Computed values

r2SCAN with semicore states predicts that an O atom (bonded to 3 In at 2.08 to 2.22 Å) in InGaZnO4 (amorphous, low density, 5.53 g/cm³) (pristine, quenched model 5) (remark: such values missed their lab check; a learned potential made the glass) has an electric quadrupole coupling constant C_Q of the O-17 nucleus of 2.17 MHz.